First-principles data

Co$_{4}$Ga$_{3}$Ge (R3, No. 146), As on the Ge site, 1 out of 4 by r2SCAN+rVV10 => DOS within ~0.4 eV of E$_{F}$ 0.608 states/eV per atom, spin polarization around the Fermi energy -52.27 %, total spin moment m$_{s}$ of the cell 12.01 Bohr magnetons, maximum site-projected spin moment 1.003 Bohr magnetons
La$_{2}$MgSn$_{9}$ (P4/mmm, No. 123), neutral Mg-on-Sn antisite defect (site 2 of 4), cell size N$_{atoms}$ = 24 by PBEsol => DOS within ~0.4 eV of E$_{F}$ 0.524 states/eV per atom
Au$_{5}$FePd$_{6}$ (Cmmm, No. 65) by HSE06 => DOS within ~0.4 eV of E$_{F}$ 0.321 states/eV per atom, spin polarization around the Fermi energy -22.45 %, maximum site-projected spin moment 3.870 Bohr magnetons
Al$_{2}$Ni$_{3}$ (Fdd2, No. 43), Pt on the Ni site (site 1 of 2), 1 out of 18 by HSE06 => DOS within ~0.4 eV of E$_{F}$ 0.361 states/eV per atom
Pt5Cu7 (P3m1), Li substituting for Cu (site 6 of 7), 14.3% Li by HSE06 => DOS within ~0.4 eV of E$_{F}$ 0.305 states/eV per atom
Al$_{9}$Co$_{2}$Y$_{3}$ (Immm, No. 71), neutral vacancy on the Al sublattice (10-fold site), cell size N$_{atoms}$ = 28 by r2SCAN => DOS within ~0.4 eV of E$_{F}$ 0.462 states/eV per atom
Au$_{2}$Nb (P6/mmm, No. 191), Ge on the Nb site, 1 out of 9 by r2SCAN+D3(BJ)-ATM => DOS within ~0.4 eV of E$_{F}$ 0.452 states/eV per atom
TiCu8 (I4/mmm), Ag substituting for Cu (next to 10 Cu and 2 Ti), 1 in 24 by PBEsol => DOS within ~0.4 eV of E$_{F}$ 0.649 states/eV per atom
C$_{4}$P$_{2}$Sn$_{2}$Ti$_{7}$W (Aem2, No. 39), two solute atoms far from each other by MS0 => DOS within ~0.4 eV of E$_{F}$ 0.408 states/eV per atom
AgBiCu$_{4}$ (F$\bar{4}$3m, No. 216), Pt on the Ag site, 1 out of 4 by HSE06 (remark: doubtful) => DOS within ~0.4 eV of E$_{F}$ 0.216 states/eV per atom
S$_{2}$Ta, Br on the S site in a sheet, 1 out of 24 by HISS => DOS within ~0.4 eV of E$_{F}$ 0.171 states/eV per atom
InNi$_{8}$Sn$_{2}$ (Immm, No. 71) by r2SCAN => DOS within ~0.4 eV of E$_{F}$ 0.883 states/eV per atom
KTe$_{2}$Zr (R3m, No. 160), Br on the Te site (site 2 of 2), 1 out of 14 by r2SCAN (remark: doubtful: the cells may differ in a second way, such as a distortion that only some of them made, so their differences needn't come from the stated change) => DOS within ~0.4 eV of E$_{F}$ 0.451 states/eV per atom
GeMn$_{2}$Ni$_{5}$ (Pbam, No. 55), Zn on the Ni site (site 3 of 3), 1 out of 20 by MVS => DOS within ~0.4 eV of E$_{F}$ 0.418 states/eV per atom, spin polarization around the Fermi energy -18.65 %, total spin moment m$_{s}$ of the cell 41.25 Bohr magnetons, maximum site-projected spin moment 3.716 Bohr magnetons
Pt$_{3}$Yb (Pm$\bar{3}$m, No. 221), Co on the Pt site, 1 out of 24 by PBEsol (remark: doubtful: the cells may be in different spin or electronic states, so their differences needn't come from the stated change) => DOS within ~0.4 eV of E$_{F}$ 2.888 states/eV per atom, spin polarization around the Fermi energy -52.60 %, total spin moment m$_{s}$ of the cell 7.923 Bohr magnetons
CSc$_{5}$ (R$\bar{3}$m, No. 166), B on the C site, 1 out of 4 by HSE06 => DOS within ~0.4 eV of E$_{F}$ 0.901 states/eV per atom
S$_{4}$Sc$_{5}$Si (I4/m, No. 87), Al on the Si site, 1 out of 4 by PBEsol => DOS within ~0.4 eV of E$_{F}$ 0.401 states/eV per atom
Ca$_{4}$Pd$_{3}$Rh (P4/mmm, No. 123) by HSEsol => DOS within ~0.4 eV of E$_{F}$ 0.313 states/eV per atom
Ti2PtGe2 (P4/mbm) by HSE06 => DOS within ~0.4 eV of E$_{F}$ 0.442 states/eV per atom, arithmetic mean of the Voigt and Reuss shear moduli 80.79 GPa, E$_{Hill}$ 209.1 GPa, elastic constant C$_{11}$ 286.9 GPa, elastic constant C$_{12}$ 136.2 GPa, elastic constant C$_{13}$ 123.0 GPa
Mo$_{4}$Ni$_{3}$ (Cmmm, No. 65) by PBEsol (remark: doubtful: the cells may be in different spin or electronic states, so their differences needn't come from the stated change) => DOS within ~0.4 eV of E$_{F}$ 1.122 states/eV per atom
AgLa$_{2}$Pt$_{3}$Sn$_{4}$ (P$\bar{4}$m2, No. 115) by r2SCAN-L => DOS within ~0.4 eV of E$_{F}$ 0.460 states/eV per atom
BaMgPdZn (R3m, No. 160), Ca on the Mg site, 1 out of 8 by MS1 => DOS within ~0.4 eV of E$_{F}$ 0.544 states/eV per atom
beta-Ge$_{2}$Mo (I4/mmm, No. 139), Cd on the Ge site, 1 out of 18 by r2SCAN => DOS within ~0.4 eV of E$_{F}$ 0.311 states/eV per atom
Co2HfSi2 (I4/mmm), Fe substituting for Si, 1 in 10 by PBEsol => DOS within ~0.4 eV of E$_{F}$ 0.624 states/eV per atom
AgAl$_{4}$Ti$_{3}$ (P2/m, No. 10), W on the Ti site (next to 8 Al and 4 Ti), dopant: W, 16.7% by HSE06 => DOS within ~0.4 eV of E$_{F}$ 0.413 states/eV per atom
Co$_{3}$Si (I4/mmm, No. 139) by MS-B86bl => DOS within ~0.4 eV of E$_{F}$ 1.024 states/eV per atom, spin polarization around the Fermi energy -48.17 %, maximum site-projected spin moment 1.461 Bohr magnetons
Ca2PtAl3 (R-3m), Mg substituting for Ca, 25% Mg by HSE06 => DOS within ~0.4 eV of E$_{F}$ 0.335 states/eV per atom
D022 InPd$_{3}$, Tl on the In site, 1 out of 8 by PBEsol => DOS within ~0.4 eV of E$_{F}$ 0.582 states/eV per atom
Sn$_{2}$Te$_{6}$Ti (P$\bar{3}$1m, No. 162) by LDA => DOS within ~0.4 eV of E$_{F}$ 0.804 states/eV per atom
AsMo$_{2}$P (P$\bar{6}$m2, No. 187), neutral Mo-on-As antisite defect, cell size N$_{atoms}$ = 36 by r2SCAN+D3(BJ)-ATM => DOS within ~0.4 eV of E$_{F}$ 0.425 states/eV per atom
AlHf$_{4}$Zr (P$\bar{6}$, No. 174) by PBEsol => DOS within ~0.4 eV of E$_{F}$ 0.836 states/eV per atom, formation energy referenced to the P$\bar{6}$2m phases of Hf$_{5}$Al and Zr$_{5}$Al 2.784 meV/atom
GeNb$_{2}$Si$_{2}$TaTi$_{3}$ (Amm2, No. 38) by HSE06 => DOS within ~0.4 eV of E$_{F}$ 0.529 states/eV per atom, arithmetic mean of the Voigt and Reuss shear moduli 97.36 GPa, E$_{Hill}$ 248.6 GPa, max. Γ phonon freq. (computed cell) 434.7 cm^-1, formation energy referenced to the P$\bar{6}$2m phases of Ti$_{3}$Nb$_{3}$GeSi$_{2}$ and Ti$_{3}$Ta$_{3}$GeSi$_{2}$ -0.222 meV/atom, Poisson's ratio (Hill) 0.277